We ran r2SCAN with HSE06 band edges + a polaron self-interaction correction on As$_{S}$ in zinc-blende ZnS (remark: may be too deep; the host's gap may be too narrow; this method missed its lab check) and found that its acceptor ionization energy (-/0) is 1.25 eV and its (-/0) acceptor level below the conduction band is 2.13 eV.
When Sn$_{Si}$-V$_{Si}$ in elemental silicon (lowest-energy configuration for each charge state) is calculated with HSE06 hybrid DFT (remark: the spin is unsure), the (0/+) donor level above the valence band is 0.20 eV, the pressure coefficient of the (+1/0) transition level relative to the valence band maximum is -5 meV/GPa and the pressure coefficient of the depth of the (+1/0) charge transition level below the conduction band edge is -13 meV/GPa.
When Cr_B in free-standing monolayer h-BN is calculated with HSE06 hybrid DFT (remark: such values missed their lab check), the (0/+) donor level above the valence band is -0.21 eV, the (+1/0) transition level referenced to vacuum is -6.78 eV, the acceptor ionization energy (-/0) is 4.83 eV and the (0/-1) transition level referenced to vacuum is -1.73 eV.
When substitutional Br on the As site in InAs is calculated with HSE06 + a hydrogenic model with r2SCAN's band mass (remark: spin-orbit coupling matters here, and is left out; this method missed its lab check), the (+/2+) double donor level above the valence band is 0.42 eV, the (+/2+) double donor level below the conduction band is 0.01 eV, the (0/+) donor level above the valence band is 0.43 eV and the donor ionization energy (0/+) is 0.00 eV.